1. CaMgGe [Pnma, #62]: r²SCAN shifted to the HSE06 gap refractive index in the long-wavelength limit 3.98, high-frequency dielectric constant ε<sub>∞</sub> 15.8, n at 589 nm 5.31, optical birefringence (λ → ∞) 0.224, birefringence (λ = 589 nm) 1.149, direct optical absorption onset E<sub>onset</sub> at 1 μm⁻¹ 1.09 eV